Computed values

[HSE06+rVV10 on r2SCAN+rVV10 geometries] one Sb atom on a free-standing 1H-WSe2 monolayer with an Se tetravacancy, two adjacent sites vacant in both the top and bottom faces (remark: the same calculation in r2SCAN+rVV10 missed its lab check): depth of the deepest binding site below the free-atom energy (positive if bound) = 3.69 eV, ΔE_TS for atom permeation, referenced to the gas-phase atom = -2.45 eV, energy at the most stable site relative to an adatom on the pristine sheet = -3.38 eV, energy at the through-sheet saddle point with respect to an adatom on the defect-free sheet = -2.14 eV
[RPBE on rescaled r2SCAN geometries] cubic Cu (Fm-3m, #225), pair of substitutional Ru and P atoms on the Cu sublattice, supercell of 108 sites, pair distance 3.63 Å, ideal sites 3.57 Å apart, 4 shared host neighbours (remark: the same calculation in r2SCAN missed its lab check on indium's pairs in Cu and Ag): E_b (positive if bound) = -0.062 eV
[rev-vdW-DF2 on r2SCAN+rVV10 geometries] single Ti atom on unsupported 1H-phase WSe2 monolayer with one W atom removed (remark: the same calculation in r2SCAN+rVV10 missed its lab check): depth of the deepest binding site below the free-atom energy (positive if bound) = 11.25 eV, energy at the most stable site relative to an adatom on the pristine sheet = -9.50 eV
[r2SCAN] Al (Fm-3m), Ti-S pair (Ti on Al's site and S off-centre on a vacant Al site), 108-site supercell, 4.44 Å apart, on lattice sites 4.88 Å apart, sharing 2 host neighbours, S beside 5 Al (remark: this method missed its lab check on indium's pairs in Cu and Ag; may include binding to the vacancy beside S; the interaction reaches far, so further shells and periodic images may matter): E_b (positive if bound) = 0.152 eV
[rev-vdW-DF2 on r2SCAN+rVV10 geometries] one Rh atom on free-standing pristine monolayer 1T-PtSe2 (remark: the same calculation in r2SCAN+rVV10 missed its lab check; may not be converged): depth of the deepest binding site below the free-atom energy (positive if bound) = 3.73 eV, ΔE_TS for atom permeation, referenced to the gas-phase atom = -2.29 eV
[RPBE on r2SCAN+rVV10 geometries] one Mn atom adsorbed on 4% biaxially tensile-strained free-standing pristine graphene (remark: the same calculation in r2SCAN+rVV10 missed its lab check; may not be converged): depth of the deepest binding site below the free-atom energy (positive if bound) = 0.06 eV, ΔE_TS for atom permeation, referenced to the gas-phase atom = 5.79 eV
[RPBE on r2SCAN+rVV10 geometries] one Bi atom on a free-standing 1H-WS2 monolayer with a top-bottom S vacancy pair at the closest possible separation (remark: the same calculation in r2SCAN+rVV10 missed its lab check; a lower state that displaces an atom of the sheet isn't counted): depth of the deepest binding site below the free-atom energy (positive if bound) = 1.45 eV, energy at the most stable site relative to an adatom on the pristine sheet = -1.53 eV
[r2SCAN+rVV10] single Sc adatom on a free-standing pristine 1T-PtS2 monolayer (remark: this method missed its lab check): depth of the deepest binding site below the free-atom energy (positive if bound) = 6.11 eV, ΔE_TS for atom permeation, referenced to the gas-phase atom = -3.91 eV, energy of the Sc atom at its global minimum site, bulk Sc as reference = -1.92 eV, transition-state energy for passing through the sheet, relative to bulk Sc = 0.29 eV
[HSE06+rVV10 on r2SCAN+rVV10 geometries] one Sb atom on a free-standing trigonal-prismatic (1H) MoS2 monolayer missing two adjacent S atoms from its upper face (remark: the same calculation in r2SCAN+rVV10 missed its lab check): depth of the deepest binding site below the free-atom energy (positive if bound) = 3.75 eV, ΔE_TS for atom permeation, referenced to the gas-phase atom = 2.68 eV, energy at the most stable site relative to an adatom on the pristine sheet = -3.44 eV, energy at the through-sheet saddle point with respect to an adatom on the defect-free sheet = 2.98 eV
[rev-vdW-DF2 on r2SCAN+rVV10 geometries] one Na atom on free-standing monolayer 1H-WSe2 with two Se vacancies, one in each face and as close as they can be (remark: the same calculation in r2SCAN+rVV10 missed its lab check): depth of the deepest binding site below the free-atom energy (positive if bound) = 1.67 eV, ΔE_TS for atom permeation, referenced to the gas-phase atom = 3.35 eV, energy at the most stable site relative to an adatom on the pristine sheet = -1.15 eV, energy at the through-sheet saddle point with respect to an adatom on the defect-free sheet = 3.87 eV
[rev-vdW-DF2 on r2SCAN+rVV10 geometries] Al adatom on a free-standing GaS monolayer containing a single top-layer S vacancy (remark: the same calculation in r2SCAN+rVV10 missed its lab check; a lower state that displaces an atom of the sheet isn't counted): depth of the deepest binding site below the free-atom energy (positive if bound) = 1.77 eV, energy at the most stable site relative to an adatom on the pristine sheet = -0.77 eV
[r2SCAN+rVV10] one Sr atom on free-standing graphene with a Stone-Wales defect (remark: this method missed its lab check): depth of the deepest binding site below the free-atom energy (positive if bound) = 2.40 eV, ΔE_TS for atom permeation, referenced to the gas-phase atom = 8.03 eV, energy of the Sr atom at its global minimum site, bulk Sr as reference = -0.42 eV, transition-state energy for passing through the sheet, relative to bulk Sr = 10.01 eV, energy at the most stable site relative to an adatom on the pristine sheet = -1.14 eV, energy at the through-sheet saddle point with respect to an adatom on the defect-free sheet = 9.29 eV
[rev-vdW-DF2 on r2SCAN+rVV10 geometries] one Zr atom on a free-standing trigonal-prismatic (1H) MoS2 monolayer missing two adjacent S atoms from its upper face (remark: the same calculation in r2SCAN+rVV10 missed its lab check): depth of the deepest binding site below the free-atom energy (positive if bound) = 7.06 eV, ΔE_TS for atom permeation, referenced to the gas-phase atom = -3.04 eV, energy at the most stable site relative to an adatom on the pristine sheet = -3.66 eV, energy at the through-sheet saddle point with respect to an adatom on the defect-free sheet = 0.36 eV
[rev-vdW-DF2 on r2SCAN+rVV10 geometries] single Ta atom on suspended single-layer 1T-SnS2 with one V_S in the top face (remark: the same calculation in r2SCAN+rVV10 missed its lab check; may not be converged): depth of the deepest binding site below the free-atom energy (positive if bound) = 9.49 eV, ΔE_TS for atom permeation, referenced to the gas-phase atom = -6.58 eV, energy at the most stable site relative to an adatom on the pristine sheet = -2.07 eV, energy at the through-sheet saddle point with respect to an adatom on the defect-free sheet = 0.84 eV
[r2SCAN+rVV10] Na single atom on pristine 1H-phase MoTe2 monolayer, free-standing (remark: this method missed its lab check): depth of the deepest binding site below the free-atom energy (positive if bound) = 1.11 eV, ΔE_TS for atom permeation, referenced to the gas-phase atom = 2.39 eV, energy of the Na atom at its global minimum site, bulk Na as reference = 0.02 eV, transition-state energy for passing through the sheet, relative to bulk Na = 3.52 eV
[HSE06+rVV10 on r2SCAN+rVV10 geometries] one Rh atom on freestanding graphene with a single C vacancy surrounded by 3 substitutional N atoms in place of its rim atoms (remark: the same calculation in r2SCAN+rVV10 missed its lab check): depth of the deepest binding site below the free-atom energy (positive if bound) = 4.01 eV, ΔE_TS for atom permeation, referenced to the gas-phase atom = -1.07 eV, energy at the most stable site relative to an adatom on the pristine sheet = -2.74 eV, energy at the through-sheet saddle point with respect to an adatom on the defect-free sheet = 0.21 eV